Calculated properties

Cu2TlK2Cl6 in C2/m | r2SCAN+U+rVV10 | modulus of the Cu atomic spin moment with SO coupling: 0.29 μB | net μ_spin (SOC): 1.00 μB per formula unit